Computed values

When the (11-20) surface of LaYO3 [P3m1] (5.7 Å film) is calculated with HSE06@PBE, the CBM depth below vacuum is 1.18 eV.
We ran GGA-PBEsol on Sc3GaAl2N6 [C2/m] and found that its lattice parameter along the a axis is 13.21 Å, its unit cell dimension b is 3.058 Å, its c-axis lattice parameter is 6.047 Å, its theoretical density is 4.768 g/cm^3, its ⟨dNN⟩ is 2.112 Å and its Ga–neighbour distance averaged over the 6 closest atoms is 2.132 Å.
When a (112̄0)-oriented ordered CaZnS₁.₅Se₀.₅ surface [P3m1] (8.3 Å thick) is calculated with DFT-LDA, the theoretical electronic band gap is 2.24 eV.
When O substituting for N in TaWCN [Pmm2] (under -2% of biaxial strain in the (001) plane (on the ordered crystal's own axes), 25% O) is calculated with GGA-PBEsol, the density of states N(E) averaged over approximately EF ± 0.4 eV is 0.124 states/eV per atom.
We ran r²SCAN on a (101̄0)-oriented 2H-AlP surface (13.5 Å thick) (remark: doubtful: it includes the strain energy of another functional's geometry) and found that its surface energy γ is 0.92 J/m2.
When ordered Ta₀.₂₅Nb₀.₇₅P [C2] is calculated with GGA-PBEsol (remark: doubtful), the theoretical ε(lowest unoccupied) − ε(highest occupied) is 0.127 eV.
We ran r2SCAN+rVV10 on a neutral V(Se) center in ordered HfS₁.₅Se₀.₅ [P3m1] (24-atom cell, μi = μi(pure element)) (remark: doubtful: it includes the strain energy of another functional's geometry) and found that its ΔEf is 1.86 eV.
When a Bi(Te) center (next to 3 Re) in MoReS₂Te₂ [P3m1] (1 of 8 replaced) is calculated with DFT-LDA (remark: doubtful: it includes the strain energy of another functional's geometry), the substitution energy E_sub is -0.06 eV.
When a (010)-oriented Sn₂MgO₃ surface [P2₁/m] (6.0 Å thick) is calculated with GGA-PBE, the ⟨dNN⟩ is 2.065 Å, the film thickness (nucleus to nucleus) is 4.152 Å and the minimum distance between any two atoms is 1.957 Å.
We ran MACE-MPA-0 (machine-learned potential) on a (010)-oriented AlGaInSb₃ surface [Cm] (19.9 Å thick) and found that its surface energy γ is 0.42 J/m2.
We ran r2SCAN+D3(BJ) on HfSSe [P3̄m1] and found that its lattice parameter along the a axis is 3.686 Å and its c-axis lattice parameter is 12.06 Å. Measurements on it find a = 3.694 Å (CdI2 type).
We ran PET-OMat-S+D3(BJ) (machine-learned potential) on CaSc2Te2Se2 [P2/m] and found that its bulk modulus B0 is 44 GPa.
When NiPtV [Imm2] is calculated with GGA-PBEsol, the lattice parameter along the a axis is 2.653 Å, the unit cell dimension b is 3.613 Å, the c-axis lattice parameter is 7.916 Å, the theoretical density is 13.34 g/cm^3, the ⟨dNN⟩ is 2.575 Å and the minimum distance between any two atoms is 2.563 Å.
When a Sn(Sb) center (next to 1 Cd and 3 In) in CdInSrSb₂ [P3m1] (8.33% Sn-doped) is calculated with LAK, the density of states N(E) averaged over approximately EF ± 0.4 eV is 0.256 states/eV per atom.
We ran PET-OMat-S+D3(BJ) (machine-learned potential) on the (11-20) surface of MgZnO2 [R3m] (6.5 Å film) and found that its surface energy γ is 1.44 J/m2.
When a (010)-oriented HgP₄ surface [P2₁/c] (15.6 Å thick) is calculated with HSE06@PBE, the theoretical minimum direct energy gap is 1.086 eV.
We ran PW91 on a neutral Be(Si) center in NiBe₄Si [F4̄3m] (24-site supercell) (remark: doubtful: the average over energy may be far from the value at the Fermi level itself, and can even change the other way) and found that its density of states N(E) averaged over approximately EF ± 0.4 eV is 0.223 states/eV per atom.
We ran PBE+rVV10L on a neutral V(Si) center (next to 4 Co) in NiCo₂Si₆ [I4/mmm] (45-atom cell, μi = μi(pure element)) (remark: doubtful: it includes the strain energy of another functional's geometry) and found that its ΔEf is 2.45 eV.
We ran r²SCAN on a (111)-oriented Ni surface (4.1 Å thick) and found that its density of states N(E) averaged over approximately EF ± 0.2 eV is 1.211 states/eV per atom, its spin polarisation near the Fermi level is -75.75 % and its maximum site-projected spin moment is 0.769 μ_B.
We ran r²SCAN on a (010)-oriented ordered Ta₀.₅Nb₀.₅As₂ surface [Cm] (10.1 Å thick) and found that its surface energy γ is 1.69 J/m2.
When Cr substituting for Re in MgTaReZn [F-43m] (1 in 8) is calculated with PET-OMat-S (machine-learned potential), the substitution energy E_sub is 1.01 eV.
We ran PET-OMat-S+D3(BJ) (machine-learned potential) on CuPt-ordered In₀.₅Ga₀.₅Sb and found that its volume per atom is 31.9 Å³ per atom.
We ran PBE+rVV10L on the (010) surface of Ga2AlAs3 [Imm2] (6.0 Å film) (remark: doubtful: it includes the strain energy of another functional's geometry) and found that its surface energy γ is 0.74 J/m2.
We ran GGA-PBEsol on Mn₂Zr Laves phase and found that its net magnetization is 0.32 μB per atom.
When a two-dimensional (2D) nanosheet of GeSSe [P3m1] (N = 3 layers) is calculated with HSE, the theoretical minimum direct energy gap is 1.077 eV.
We ran r²SCAN on a (110)-oriented CaO surface (13.7 Å thick) and found that its theoretical minimum direct energy gap is 2.694 eV. As measured, bulk CaO (NaCl type, Fm-3m) has a smallest direct gap of 6.88 eV (single crystal, 2 K, direct gap at X point).
We ran PBEsol+D3(BJ) on a Se(P) center in P [Cmce] (1 of 24 replaced) and found that its density of states N(E) averaged over approximately EF ± 0.4 eV is 0.186 states/eV per atom.
When a sheet of WMoSe4 [Cm] (2 layers) is calculated with DFT-LDA (remark: doubtful), the ionization potential (IP) is 5.34 eV.
We ran GGA-PBEsol on a (100)-oriented WGeSi surface [P4/nmm] (6.5 Å thick) and found that its surface energy γ is 2.58 J/m2.
We ran GGA-PBEsol on a (100)-oriented Pd₂LaGe₂ surface [I4/mmm] (6.5 Å thick) and found that its density of states N(E) averaged over approximately EF ± 0.2 eV is 0.863 states/eV per atom.
We ran GGA-PBE on Sc2AlN3 [P-3m1] and found that its lattice parameter along the a axis is 3.103 Å and its c-axis lattice parameter is 15.09 Å.
When a (112̄0)-oriented Ga₂CaAs₂ surface [R3̄m] (4.0 Å thick) is calculated with HSE, the theoretical electronic band gap is 1.67 eV.